S vacancy near the interface between amorphous HfO$_{2}$ and monolayer MoS$_{2}$, HfO$_{2}$ on top, 1.5 Å inside the 1L-MoS$_{2}$ from interface 1, site with 3 bonds to Mo
functional: HISS
remark: one site in one model; a nearby site is lower; a lower state of another sort isn't counted; a broken-symmetry spin state; the same calculation in HSE06 missed its lab check
ε(0/-1) − E$_{VBM}$ (monolayer MoS$_{2}$): 1.18 eV
ε(-1/-2) − E$_{VBM}$ (monolayer MoS$_{2}$): 1.91 eV